Simulation summary

* ferroelectric orthorhombic HfO2, Sr-vacancy pair (Sr_Hf–V_O), lowest-energy structure taken separately for each charge: HSE06 hybrid DFT (remark: not checked against measurements) (−/2−) defect level above the top of the valence band 4.91 eV, pressure dependence of the (-1/-2) level above E_V, d(E_T − E_V)/dP 10 meV/GPa, pressure coefficient of the depth of the (-1/-2) charge transition level below the conduction band edge -1 meV/GPa